DFT results

As2Se3 in the amorphous state, reaction As-Se + HCl → As-Cl + H-Se of one molecule with one As-Se bond, at a typical As–Se–As linkage of 93°, breaking bond 2.41 Å, target As bonded to 3 Se, leaving Se to 2 As
functional: r2SCAN+rVV10
remark: a learned potential made the glass
zero-point correction to the energy of the molecule beside the bond before it reacts (relative to the free gas and the empty glass): 0.03 eV
zero-point correction to the reaction energy (from the free gas and the empty glass): 0.04 eV

zinc-blende GaP [F-43m], Cd on Ga's site next to Mg on Ga's site, in its lowest form at each charge
functional: HSE06
remark: a doubtful electronic state; a charge isn't stable at this strain; not checked against measurements
transition level above the valence band top at +2% biaxial strain in the (001) plane in the most favourable orientation (0/-1): -0.040 eV

uncovered W(110) surface, reaction Cl* + AlMe2* → AlMe2Cl (ligand's removal by a reducing agent's fragment; following AlMe2Cl → AlMe2* + Cl*; the grafted Al is bonded to four W of the surface), 1.13 nm² slab cell
functional: r2SCAN+rVV10
remark: the starting surface has a lower form
Al-Cl distance at the transition state (a bond that the reaction forms): 2.44 Å
Al-W distance at the transition state (a bond that the reaction breaks, shortest of 4): 2.76 Å
Al-W distance at the transition state (a bond that the reaction breaks, longest of 4): 3.59 Å
Cl-W distance at the transition state (a bond that the reaction breaks, shortest of 3): 2.52 Å
Cl-W distance at the transition state (a bond that the reaction breaks, longest of 3): 3.42 Å
C-W distance at the transition state (a bond that the reaction breaks): 2.52 Å

4H-SiC [P63mc], arsenic at an interstitial site, 4H phase, 1 × 10^20 cm^-3 of defects with charge +5, ignoring scattering by free carriers, mean over crystal directions
functional: r2SCAN + T-matrix and Boltzmann transport
remark: this method missed its lab check on dopants that give free carriers; the defect's scattering is probably a little low
lattice thermal conductivity at 200 K: 283 W/(m K)
lattice thermal conductivity at 400 K: 121 W/(m K)
lattice thermal conductivity at 600 K: 83.5 W/(m K)

adsorbate-free Si0.25Ge0.75(001)-2×1, band of the Si-Si stretch of SiH2 bonded to C and Si (mixed with the motion of the slab's own bonds; one mode per cell) at the reacting site after the step SiH3CH3(g) → SiH2CH3* + H* (at the two atoms of one dimer (bare Si and bare Si)), lateral cell size 2.5 nm²
functional: rev-vdW-DF2
remark: not checked against measurements; the product may have lower forms
infrared intensity (per cell, field normal to the surface): 0.6 km/mol

HCOO adsorbed on Rh(211) precovered with 9.4 CO per nm², 1.07 nm² cell
functional: rev-vdW-DF2
remark: this method missed its lab check on clean surfaces
formation energy (against H2O(g), CH4(g) and H2(g)): 1.76 eV
change in adsorption energy from the clean surface (positive if weaker): 1.07 eV

diamond cubic Si [Fd-3m], Se on Si's site next to interstitial H, charge 0, spin 1/2, about C3v symmetry, nucleus: Si with 1 H at 1.53 Å and 3 Si at 2.33 Å, 4.59 Å from the atom with the most spin
functional: r2SCAN on HSE06 geometries
remark: the cell is far too small for this state
net spin on the atom (in its Voronoi cell): 0.006 electrons

hydroxylated monoclinic HfO2(001), with 7.6 bridging OH per nm², surface O atom (bonded to 2 Hf, and to Hf of the adsorbate; accepting an H bond from O; 0.2 Å below the adsorbate-free surface's top heavy atom) beside intact adsorbed Hf(NMe2)4, coverage 0.95 per nm²
functional: HSE06 ΔSCF on r2SCAN+rVV10 geometries
remark: its lab check passed, but had no case like this; at best metastable, as a reacted form is lower
core-level O 1s binding energy (from the vacuum level of the adsorbate-free surface, calibrated to one measured line): 535.30 eV
core-level O 1s binding-energy shift (relative to the substrate's own line): -0.01 eV

amorphous In-Zn-O with In:Zn = 2:1, O atom (bonded to 3 In; 2.69 Å from the defect) at an O vacancy holding two H (charge +2; as one H on metal and a hydroxyl; the missing O was bonded to 4 In; nearest metals In at 1.9 Å, In at 2.4 Å, In at 2.5 Å, In at 2.9 Å and Zn at 3.5 Å)
functional: HSE06 on r2SCAN geometries
remark: such values missed their lab check; a learned potential made the glass
quadrupole coupling C_Q of ¹⁷O: 4.60 MHz

aqueous cleavage of the Si-O bond of Si(OH)3-OAl(OH)3⁻ (a cluster model of a silicate of Al) by HF with H3O⁺, extra explicit H2O: 3, etchant: 1 mol/L, preassociated, mechanism: associative
functional: ωB97M-V/C-PCM//B3LYP-D4
remark: this method missed its lab check; includes the metal's uptake of water; the metal may hold too few waters; forms with a further bridge, which can be much lower, were left out
Gibbs energy of the reactant complex relative to the separated reactants (25 °C): -73.3 kJ/mol
Gibbs energy of the first transition state relative to the separated reactants (Si-F forms, 25 °C): -29.7 kJ/mol
Gibbs energy of the first intermediate relative to the separated reactants (adduct, 25 °C): -34.5 kJ/mol
Gibbs energy of the second transition state relative to the separated reactants (2 H transfers, 25 °C): -19.6 kJ/mol

amorphous In-Ga-Zn oxide (In:Ga:Zn = 2:1:3), Zn atom (bonded to 5 O; 3.81 Å from the defect) at an O vacancy (charge 0; the missing O was bonded to 1 In, 1 Ga and 1 Zn; nearest metals Ga at 1.7 Å, Zn at 1.7 Å, In at 2.2 Å, In at 3.0 Å and Zn at 3.3 Å)
functional: LAK on r2SCAN geometries
remark: such values missed their lab check; a learned potential made the glass
quadrupole coupling C_Q of ⁶⁷Zn: 7.0 MHz

(101)-oriented α-cristobalite SiO2 with a single-silanol surface concentration of 4.9 × 10¹⁴ cm⁻², C atom (in a molecule with no bond to the surface; bonded to H, 2 C and Ir; C-C 1.43 to 1.52 Å, C-Ir 2.12 Å; one of 4 alike) of intact adsorbed (1,5-cyclooctadiene)(ethylcyclopentadienyl)iridium, surface coverage 0.61 nm⁻²
functional: HSE06 ΔSCF on r2SCAN+rVV10 geometries
remark: not checked against measurements
core-level C 1s binding-energy shift (relative to C bonded to H, 2 C and Ir in gaseous Ir(EtCp)(cod), a mean over 4 such atoms): 0.15 eV

NbAl3 [I4/mmm], copper diffusing by the vacancy mechanism, substitutional on the Al site, paired with an Al vacancy, chemical potentials limited by the elemental phases or spontaneous vacancy formation, competing compounds neglected
functional: PBEsol on r2SCAN geometries
remark: the same calculation in r2SCAN missed its lab check; diffusion in real samples may be far faster
activation energy of diffusion with equilibrium vacancies (Nb-rich): 3.39 eV
activation energy of diffusion with equilibrium vacancies (Al-rich): 3.96 eV

cubic diamond (C), substitutional palladium impurity, charge -2, spin 1, about C3v symmetry, nucleus: C with 4 C at 1.52 to 1.55 Å, 3.93 Å from the atom with the most spin, mean of 6 alike
functional: DD-PBE0 on HSE06 geometries
isotropic ¹³C hyperfine coupling a: 20.4 MHz
axial ¹³C hyperfine coupling b (A∥ = a + 2b): 1.52 MHz
net spin on the atom (in its Voronoi cell): 0.027 electrons

alpha-GaN, tin-lithium pair (Sn_Ga–Li_Ga), lowest-energy structure taken separately for each charge
functional: r2SCAN
remark: not checked against measurements
relaxation volume (charge 0): 7.3 Å³
slope of the formation energy with tensile biaxial strain in the (001) plane (charge 0): -142 meV/%
slope of the formation energy with tensile strain under uniaxial stress along [100] (charge 0, minimum over orientations): -74 meV/%
slope of the formation energy with tensile strain under uniaxial stress along [100] (charge 0, maximum over orientations): -28 meV/%

GeS2 in the amorphous state, one CH4 molecule, most stable site in a single supercell, center 3.13 Å from the nearest unperturbed host atom, shortest guest–host distance d(H–S) = 2.91 Å
functional: r2SCAN on r2SCAN+rVV10 geometries
remark: not checked against measurements; a learned potential made the glass
solution energy (from the free gas, negative if bound): 0.04 eV